DFT results

r²SCAN+rVV10 run on hydrogenated amorphous silicon, with 10% H (modelled as H12Si108), reaction Si-H + HBr → Si-Br + H2 of one molecule with one Si-H bond, at one 1.5 Å bond picked as typical, with the attacked Si bonded to H at 1.50, Si at 2.38, Si at 2.39 and Si at 2.41 Å, and the leaving H to 1 Si, at the transition state (remark: a learned potential made the glass) finished: imaginary vibrational frequency with the remaining glass atoms frozen = 35 1/cm, leaving-group distance d(Si–H_lg) at the attacked Si = 1.95 Å, distance from the molecule-derived Br to the attacked Si site = 2.84 Å, Br(molecule)–H(transferred) distance = 2.21 Å, internuclear distance r between the leaving and transferred H atoms = 0.80 Å